First-principles data

Calculations on the point defect Mo_W in Cr₂Ti₂WC₅ in R-3m (1 out of 4) with r²SCAN yield a density of states within about 0.4 eV of the Fermi level of 0.383 states/eV per atom, a spin polarisation near the Fermi level of 36.55 %, a net spin moment of the cell of 15.15 μB and a largest spin moment on one atom of 1.985 μB.

Calculations on a (010) slab of elemental gallium (Ga) (thickness: approx. 12 Å) with PBEsol (remark: doubtful) yield a density of states within about 0.2 eV of the Fermi level of 0.410 states/eV per atom.